First-principles data

According to HSE06, a neutral Ni vacancy in RuPtNiAl3 [P4mm] (24-atom cell) has a DOS within ~0.4 eV of EF of 0.232 states/eV per atom.